Relaxed structures from a DFT study of these cases:
- the reaction AlCl3* + NMe3(g) → AlCl3(NMe3)* at a top Al atom (originally bonded to 3 O) on bare α-Al2O3(0001)
- the reaction AlCl3(NMe3)* + 3 H* (on O) → Al vacancy holding 3 H + AlCl3(NMe3)(g) at a top Al atom (originally bonded to 3 O) on bare α-Al2O3(0001)
- the reaction Al* + 3 HCl(g) + NMe3(g) → Al vacancy holding 3 H + AlCl3(NMe3)(g) at a top Al atom (originally bonded to 3 O) on bare α-Al2O3(0001)
- the etch reaction 1/2 Al2O3(s) + 3 HCl(g) + NMe3(g) → AlCl3(NMe3)(g) + 1.5 H2O(g) of bulk Al2O3 (R-3c)
- a top Al atom (originally bonded to 3 O) carrying 3 Cl (the surface has 3 H on its O atoms) on bare α-Al2O3(0001)
- a top Al atom (originally bonded to 3 O) carrying 3 Cl and 1 NMe3 (the surface has 3 H on its O atoms) on bare α-Al2O3(0001)

They can include metastable forms and reference structures, such as a clean host or a free molecule. Learned potentials proposed many of the starting structures, and made any amorphous part.

A slab (Al56C3Cl3H12NO84), relaxed in r2SCAN+rVV10 with the first 35 atoms held:
159
Lattice="12.5758 0 0 -6.2879 10.891 0 0 0 27.5" pbc="T T F"
Al 0.001 0 6
Al 8.085 1.556 6
Al 3.594 3.112 6
Al -0.897 4.668 6
Al 7.187 6.224 6
Al 2.696 7.78 6
Al -1.796 9.335 6
O 11.002 0.59 6.137
O 1.299 1.069 6.137
O 3.871 1.453 6.137
O 6.511 2.146 6.137
O 9.383 2.625 6.137
O -0.621 3.009 6.137
O 2.019 3.702 6.137
O 4.892 4.181 6.137
O 7.464 4.565 6.137
O -2.472 5.258 6.137
O 0.401 5.737 6.137
O 2.972 6.121 6.137
O 5.612 6.814 6.137
O -4.091 7.293 6.137
O -1.519 7.677 6.137
O 1.121 8.369 6.137
O 3.994 8.848 6.137
O 6.565 9.233 6.137
O -3.37 9.925 6.137
O -0.498 10.404 6.137
O 2.074 10.789 6.137
Al 5.391 1.038 7.002
Al 0.899 2.594 7.002
Al 8.984 4.149 7.002
Al 4.492 5.705 7.002
Al 0.001 7.261 7.002
Al -4.491 8.817 7.002
Al 3.594 10.373 7.002
Al 2.698 0.513 7.284
Al 10.775 2.075 7.279
Al 6.289 3.63 7.286
Al 1.803 5.191 7.285
Al -2.694 6.744 7.281
Al 5.387 8.297 7.283
Al 0.898 9.854 7.285
O 4.268 0.072 8.286
O 6.792 0.563 8.281
O 9.595 0.932 8.272
O -0.212 1.611 8.282
O 2.305 2.113 8.294
O 5.098 2.485 8.287
O 7.88 3.177 8.272
O 10.407 3.668 8.296
O 0.61 4.04 8.28
O 3.374 4.712 8.31
O 5.887 5.223 8.284
O 8.712 5.609 8.272
O -1.11 6.29 8.274
O 1.4 6.782 8.273
O 4.198 7.151 8.276
O 6.972 7.854 8.273
O -3.092 8.35 8.276
O -0.289 8.711 8.272
O 2.475 9.393 8.28
O 4.988 9.89 8.278
O -4.79 10.286 8.296
Al 8.091 1.561 9.164
Al 3.606 3.091 9.211
Al -0.885 4.697 9.183
Al 7.194 6.241 9.158
Al 2.69 7.769 9.176
Al -1.795 9.339 9.17
Al 6.26 10.877 9.192
Al 0.899 2.589 9.495
Al 5.397 1.027 9.619
Al 9.019 4.151 9.605
Al 4.484 5.708 9.611
Al -0.002 7.268 9.585
Al -4.492 8.827 9.59
Al 3.571 10.36 9.582
O 7.498 4.814 10.401
O 5.798 6.706 10.448
O -0.69 10.282 10.444
O 8.357 0.112 10.467
O 11.152 0.463 10.469
O 1.102 1.043 10.539
O 6.68 2.077 10.451
O 9.183 2.52 10.468
O -0.555 3.172 10.526
O 2.135 3.544 10.525
O 4.707 4.025 10.507
O -2.257 5.129 10.475
O 0.218 5.648 10.467
O 2.962 6.321 10.463
O 8.301 7.212 10.475
O -1.517 7.879 10.472
O 1.284 8.255 10.481
O 3.799 8.747 10.469
O 6.57 9.455 10.49
O -3.209 9.827 10.476
O 3.923 1.679 10.552
Al 6.369 3.725 11.27
Al 2.72 0.507 11.527
Al 10.717 2.052 11.466
Al 1.808 5.194 11.504
Al -2.696 6.732 11.473
Al 5.374 8.271 11.475
Al 0.875 9.872 11.461
Al -1.806 9.333 11.74
Al 8.045 1.573 11.756
Al -0.913 4.702 11.782
Al 7.177 6.196 11.753
Al 2.695 7.774 11.755
Al 6.254 10.88 11.804
Al 3.628 3.065 11.865
Al 0.855 2.588 12.12
O 7.57 3.112 12.531
O 6.007 5.058 12.516
O 6.9 0.474 12.554
O 9.556 1.146 12.641
O -0.444 1.545 12.59
O 2.407 1.997 12.598
O 10.483 3.579 12.585
O 0.615 4.235 12.59
O 3.234 4.634 12.601
O 8.711 5.794 12.584
O -1.293 6.215 12.635
O 1.577 6.673 12.642
O 4.212 7.342 12.589
O 6.776 7.715 12.626
O -2.927 8.217 12.608
O -0.29 8.937 12.627
O 2.272 9.305 12.613
O 5.133 9.768 12.636
O -4.788 10.455 12.639
O -2.201 10.839 12.613
H 8.959 4.867 12.706
Al 0.006 7.282 12.771
Al -4.504 8.793 12.755
Al 3.562 10.376 12.777
Al 4.499 5.723 13.036
Al 5.396 0.803 13.292
O 4.904 2.556 13.264
H -1.892 3.286 13.477
H 7.457 3.306 13.466
H 2.387 1.269 14.602
H 1.947 3.81 14.556
Al 4.902 3.109 14.947
Cl 4.603 5.44 15.247
Cl 5.551 0.513 15.448
C 2.087 3.724 15.632
C 2.55 1.383 15.673
Cl 6.859 3.361 15.818
N 3.166 2.726 15.939
H 3.198 0.601 16.043
H 2.35 4.694 16.037
H 1.164 3.375 16.099
H 1.593 1.349 16.2
C 3.492 2.813 17.388
H 4.227 2.049 17.638
H 3.896 3.799 17.615
H 2.583 2.651 17.972

A slab (Al56C3Cl3H12NO84), relaxed in r2SCAN+rVV10 with the first 35 atoms held:
159
Lattice="12.5758 0 0 -6.2879 10.891 0 0 0 27.5" pbc="T T F"
Al 0.001 0 6
Al 8.085 1.556 6
Al 3.594 3.112 6
Al -0.897 4.668 6
Al 7.187 6.224 6
Al 2.696 7.78 6
Al -1.796 9.335 6
O 11.002 0.59 6.137
O 1.299 1.069 6.137
O 3.871 1.453 6.137
O 6.511 2.146 6.137
O 9.383 2.625 6.137
O -0.621 3.009 6.137
O 2.019 3.702 6.137
O 4.892 4.181 6.137
O 7.464 4.565 6.137
O -2.472 5.258 6.137
O 0.401 5.737 6.137
O 2.972 6.121 6.137
O 5.612 6.814 6.137
O -4.091 7.293 6.137
O -1.519 7.677 6.137
O 1.121 8.369 6.137
O 3.994 8.848 6.137
O 6.565 9.233 6.137
O -3.37 9.925 6.137
O -0.498 10.404 6.137
O 2.074 10.789 6.137
Al 5.391 1.038 7.002
Al 0.899 2.594 7.002
Al 8.984 4.149 7.002
Al 4.492 5.705 7.002
Al 0.001 7.261 7.002
Al -4.491 8.817 7.002
Al 3.594 10.373 7.002
Al 2.698 0.521 7.287
Al 10.779 2.077 7.282
Al 6.289 3.631 7.284
Al 1.797 5.186 7.28
Al -2.694 6.737 7.288
Al 5.388 8.299 7.281
Al 0.899 9.853 7.28
O 4.273 0.05 8.303
O 6.785 0.557 8.281
O 9.61 0.938 8.263
O -0.211 1.619 8.28
O 2.297 2.113 8.277
O 5.099 2.484 8.276
O 7.87 3.186 8.275
O 10.384 3.679 8.287
O 0.607 4.04 8.275
O 3.371 4.72 8.277
O 5.886 5.227 8.276
O 8.692 5.619 8.303
O -1.12 6.295 8.285
O 1.4 6.781 8.269
O 4.207 7.153 8.262
O 6.974 7.842 8.291
O -3.087 8.34 8.296
O -0.294 8.71 8.279
O 2.489 9.398 8.264
O 5.018 9.893 8.294
O -4.781 10.269 8.299
Al 8.099 1.571 9.149
Al 2.702 7.778 9.144
Al 0.006 0.024 9.21
Al 3.59 3.1 9.171
Al -0.901 4.673 9.175
Al 7.161 6.215 9.196
Al -1.784 9.32 9.194
Al -4.494 8.815 9.528
Al 5.39 1.042 9.602
Al 0.884 2.596 9.564
Al 8.986 4.165 9.637
Al 4.481 5.704 9.576
Al 0.001 7.245 9.603
Al 3.627 10.363 9.59
O 8.394 0.141 10.393
O 0.206 5.614 10.441
O 2.969 6.324 10.439
O 1.282 8.283 10.422
O 3.807 8.73 10.444
O 11.2 0.467 10.468
O 1.105 1.007 10.505
O 3.871 1.656 10.465
O 6.698 2.046 10.452
O 9.19 2.525 10.468
O -0.617 3.199 10.493
O 2.166 3.572 10.489
O 4.691 4.082 10.459
O 7.455 4.798 10.47
O -2.281 5.159 10.492
O 5.763 6.687 10.483
O 8.3 7.266 10.547
O -1.465 7.9 10.546
O -3.231 9.787 10.522
O -0.672 10.26 10.497
O 6.615 9.409 10.557
Al 0.992 9.92 11.273
Al 6.276 3.638 11.423
Al 1.775 5.191 11.44
Al 2.695 0.523 11.504
Al 10.737 2.045 11.457
Al -2.658 6.727 11.533
Al 5.335 8.287 11.529
Al 8.103 1.573 11.74
Al 2.664 7.783 11.7
Al 3.602 3.104 11.755
Al -0.92 4.686 11.755
Al 7.177 6.183 11.806
Al -1.768 9.316 11.816
Al 6.219 10.883 11.845
Al -4.532 8.8 12.24
O 6.934 0.4 12.518
O 1.538 6.673 12.501
O 2.222 9.311 12.501
O 9.584 1.094 12.607
O -0.435 1.549 12.65
O 2.487 2 12.631
Al 0.902 2.59 12.558
O 5.128 2.699 12.592
O 7.682 3.11 12.578
O 10.49 3.565 12.579
O 0.6 4.256 12.62
O 3.175 4.634 12.598
O 6.035 5.09 12.637
O 8.727 5.794 12.626
O 4.15 7.359 12.631
O 6.755 7.732 12.613
O -2.946 8.233 12.611
O -4.78 10.462 12.606
O -2.149 10.868 12.609
H 8.931 4.848 12.694
O -1.262 6.197 12.667
O 5.041 9.796 12.655
Al 4.466 5.706 12.753
Al 5.404 1.071 12.967
O -0.364 8.874 13.077
Al 3.464 10.346 13.116
Al 0.063 7.129 13.177
H 7.413 3.184 13.494
H 10.623 3.291 13.487
H -3.057 10.03 14.547
H -2.466 7.591 14.597
Al 0.119 9.554 14.658
Cl 5.909 0.877 15.192
Cl 2.399 10.243 15.236
Cl 0.866 7.433 15.308
C -2.189 7.72 15.643
C -2.821 10.001 15.608
N -1.648 9.101 15.85
H 3.681 0.114 15.955
H -1.464 6.977 15.952
H -3.674 9.607 16.166
H -3.086 7.611 16.258
C -1.259 9.232 17.275
H -0.467 8.521 17.506
H -0.913 10.247 17.471
H -2.123 9.024 17.913

A slab (Al56C3Cl3H12NO84), relaxed in r2SCAN+rVV10 with the first 35 atoms held:
159
Lattice="12.5758 0 0 -6.2879 10.891 0 0 0 27.5" pbc="T T F"
Al 0.001 0 6
Al 8.085 1.556 6
Al 3.594 3.112 6
Al -0.897 4.668 6
Al 7.187 6.224 6
Al 2.696 7.78 6
Al -1.796 9.335 6
O 11.002 0.59 6.137
O 1.299 1.069 6.137
O 3.871 1.453 6.137
O 6.511 2.146 6.137
O 9.383 2.625 6.137
O -0.621 3.009 6.137
O 2.019 3.702 6.137
O 4.892 4.181 6.137
O 7.464 4.565 6.137
O -2.472 5.258 6.137
O 0.401 5.737 6.137
O 2.972 6.121 6.137
O 5.612 6.814 6.137
O -4.091 7.293 6.137
O -1.519 7.677 6.137
O 1.121 8.369 6.137
O 3.994 8.848 6.137
O 6.565 9.233 6.137
O -3.37 9.925 6.137
O -0.498 10.404 6.137
O 2.074 10.789 6.137
Al 5.391 1.038 7.002
Al 0.899 2.594 7.002
Al 8.984 4.149 7.002
Al 4.492 5.705 7.002
Al 0.001 7.261 7.002
Al -4.491 8.817 7.002
Al 3.594 10.373 7.002
Al 2.694 0.511 7.283
Al 10.786 2.074 7.281
Al 6.29 3.633 7.28
Al 1.794 5.189 7.277
Al -2.695 6.746 7.291
Al 5.394 8.301 7.283
Al 0.896 9.85 7.281
O 4.284 0.071 8.277
O 6.795 0.569 8.284
O 9.604 0.937 8.276
O -0.21 1.61 8.281
O 2.301 2.108 8.269
O 5.112 2.492 8.286
O 7.867 3.177 8.296
O 10.38 3.662 8.292
O 0.608 4.042 8.272
O 3.374 4.733 8.269
O 5.899 5.231 8.295
O 8.69 5.585 8.298
O -1.115 6.282 8.274
O 1.398 6.788 8.27
O 4.209 7.163 8.283
O 6.964 7.844 8.278
O -3.089 8.337 8.281
O -0.288 8.712 8.272
O 2.482 9.399 8.278
O 4.992 9.896 8.273
O -4.775 10.271 8.28
Al 8.104 1.551 9.139
Al 3.576 3.105 9.137
Al -0.899 4.67 9.168
Al 7.191 6.254 9.175
Al 2.683 7.785 9.169
Al -1.795 9.334 9.183
Al 6.296 10.872 9.184
Al 5.384 1.007 9.6
Al 0.889 2.577 9.565
Al 9.002 4.154 9.632
Al 4.475 5.748 9.584
Al -0.008 7.268 9.579
Al -4.473 8.819 9.64
Al 3.615 10.354 9.581
O 8.369 0.093 10.444
O 2.178 3.57 10.447
O 4.681 4.088 10.409
O 2.961 6.356 10.434
O 8.294 7.153 10.446
O -3.158 9.841 10.446
O 11.187 0.469 10.465
O 1.134 0.995 10.499
O 3.917 1.692 10.495
O 6.719 2.056 10.495
O 9.174 2.521 10.516
O -0.613 3.208 10.464
O -2.28 5.141 10.485
O 0.219 5.644 10.459
O 5.795 6.652 10.526
O -1.501 7.88 10.473
O 1.288 8.262 10.472
O 3.823 8.757 10.491
O 6.569 9.442 10.457
O -0.67 10.294 10.452
O 7.461 4.735 10.552
Al 6.2 3.638 11.173
Al 10.801 2.046 11.43
Al 1.795 5.199 11.422
Al 2.727 0.486 11.514
Al -2.702 6.784 11.492
Al 5.456 8.281 11.524
Al 0.864 9.847 11.468
Al 8.133 1.458 11.694
Al 3.595 3.112 11.711
Al -0.905 4.694 11.739
Al 2.707 7.785 11.736
Al 7.209 6.232 11.797
Al -1.826 9.348 11.779
Al -6.226 10.853 11.782
O 3.219 4.667 12.449
O 4.156 0.018 12.622
O 6.946 0.475 12.572
O 9.646 1.089 12.58
O -0.381 1.525 12.617
O 2.54 2.023 12.645
Al 0.942 2.581 12.64
O -2.029 3.552 12.576
O 0.626 4.244 12.591
O 8.733 5.808 12.631
O -1.286 6.197 12.631
O 1.585 6.672 12.612
O 4.215 7.376 12.634
O 6.854 7.751 12.627
O -2.966 8.25 12.571
O -0.284 8.929 12.629
O 2.286 9.308 12.612
O 5.209 9.769 12.644
O -4.714 10.435 12.59
O 5.252 2.785 12.656
H 9.042 4.895 12.685
O 6.016 5.103 12.815
Al 0.007 7.272 12.762
Al 3.627 10.321 12.753
Al 5.422 1.034 13.13
Al 4.357 5.756 13.081
Al -4.47 8.83 13.286
Cl 7.979 3.033 13.489
H -1.857 3.285 13.481
Al 6.044 3.823 14.157
H 6.89 6.653 14.787
H 8.943 5.203 14.905
O -4.499 8.838 15.021
Cl 4.132 4.788 15.118
Cl 5.534 1.706 15.287
H -4.154 9.629 15.433
H 8.881 3.674 15.834
C 8.561 4.712 15.797
N 7.071 4.793 15.814
C 6.767 6.26 15.794
H 5.755 6.437 16.14
H 7.469 6.788 16.437
H 8.94 5.236 16.679
C 6.644 4.24 17.124
H 6.992 3.213 17.216
H 5.562 4.264 17.211
H 7.082 4.842 17.926

A molecule (AlC3Cl3H9N), relaxed in r2SCAN+rVV10:
17
AlC3Cl3H9N
Al 0.317 -1.596 0.905
Cl 2.245 -2.165 0.24
Cl -1.253 -2.854 0.25
Cl 0.212 -1.035 2.943
N -0.024 0.118 -0.067
C 1.014 1.117 0.293
C -1.359 0.651 0.303
C 0.017 -0.117 -1.533
H 0.983 1.291 1.367
H 0.822 2.051 -0.24
H 1.993 0.729 0.018
H -1.539 1.587 -0.232
H -2.12 -0.079 0.036
H -1.388 0.827 1.376
H 0.996 -0.505 -1.804
H -0.747 -0.844 -1.798
H -0.168 0.824 -2.057
